First-principles data

According to r2SCAN+rVV10, the reconstructed fluorinated wurtzite ZnO(10-10) surface bearing F, after adsorption of 3.0 HF molecules per nm² (1.34 nm² supercell) (remark: a rebuilt layer, which a real surface needn't reach; from a provisional projection) has a mean ICOHP of the intact back bonds to Zn before the modification (surface O bonded to 1 H of the added atoms) of -2.03 eV.